Compound	Symmetry	Functional	Electric field gradient (EFG) V_zz at barium nuclei [×10²¹ V/m²]	Quadrupole asymmetry parameter for barium	abs(C_Q) for Ba [MHz]	max. NQR freq. (Ba) [MHz]	Electric field gradient (EFG) V_zz at strontium nuclei [×10²¹ V/m²]	Quadrupole asymmetry parameter for strontium
BaSrMnS₃	#62	r2SCAN+rVV10	-5.37	0.41	30.7	15.8	-3.02	0.86